Formula	Case	Functional	Remark	Total Bader charge of the cluster [e]	Hirshfeld-partitioned net spin moment on the supported cluster [μ_B]	Metal–support adhesion energy of the whole cluster, with the free cluster held in its adsorbed shape (positive if bound) [eV]
Ni_3 on θ-TaN(0001) terminated by 1 ML NH at the next N sites	lowest flat-lying form	PBEsol	an idealized termination	1.10	0.3	5.97